{"formula": "monoclinic AlGaSb2O8", "sg": "No. 3", "case": "-1% (001) biaxial strain", "xc": "DFT (PBEsol)", "atomic volume [A^3/atom]": 10.2}
{"formula": "tetragonal VRh", "sg": "No. 123", "xc": "DFT (LDA)", "remark": "without LO-TO splitting", "top zone-centre optical mode [cm-1]": 260}
{"formula": "tetragonal Al3PAs2", "sg": "No. 119", "case": "-1% (001) biaxial strain", "xc": "hybrid DFT (HSE06)", "theoretical E_g^dir [eV]": 2.586}
{"formula": "VMoNi10", "sg": "P-1", "xc": "MS2", "density of states N(E) averaged over approximately E_F ± 0.4 eV [states/eV per atom]": 1.061}
{"formula": "rhombohedral VZn3Ga3", "sg": "No. 166", "xc": "r²SCAN+SOC", "atomic volume [A^3/atom]": 15.5}
{"formula": "orthorhombic PdGeTe", "sg": "No. 31", "xc": "hybrid DFT (HSE06)", "density of states N(E) averaged over approximately E_F ± 0.2 eV [states/eV per atom]": 0.262}
{"formula": "Zr2WSi6", "sg": "C222", "xc": "DFT (PBEsol)", "B_0 [GPa]": 167}
{"formula": "monoclinic In4AlAsN2Sb2", "sg": "No. 8", "xc": "HSEsol+SOC", "theoretical band gap [eV]": 0.00}
{"formula": "rhombohedral Ga4AlP2As3", "sg": "No. 160", "xc": "SevenNet-l3i5 (machine-learned potential)", "atomic volume [A^3/atom]": 22.4}
{"formula": "tetragonal PbGaAlSe4", "sg": "No. 125", "xc": "hybrid DFT (HSE06)", "theoretical band gap [eV]": 1.83}
{"formula": "rhombohedral Al4BAs5", "sg": "No. 160", "xc": "revTPSS", "conduction-band effective mass [m₀]": 0.11}
{"formula": "trigonal TaV2N3", "sg": "No. 157", "xc": "hybrid DFT (HSE06)", "atomic volume [A^3/atom]": 11.1}
{"formula": "LaAgZn2", "sg": "R3m", "xc": "DFT (r2SCAN)", "atomic volume [A^3/atom]": 21.9}
{"formula": "Hg5Se2Te3", "sg": "R3m", "case": "+0.75% uniaxial strain along [1-100]", "xc": "DFT (PBEsol)", "E_strained − E_unstrained [meV atom⁻¹]": 0.156, "applied uniaxial stress (σ > 0 for tension) [GPa]": 0.237}
{"formula": "tetragonal Pd2Cu2InSn", "sg": "No. 107", "xc": "PET-OMAD-S (machine-learned potential)", "B_0 [GPa]": 121}
{"formula": "Nb4TiMo", "sg": "P-3m1", "xc": "SG4", "density of states N(E) averaged over approximately E_F ± 0.2 eV [states/eV per atom]": 1.335}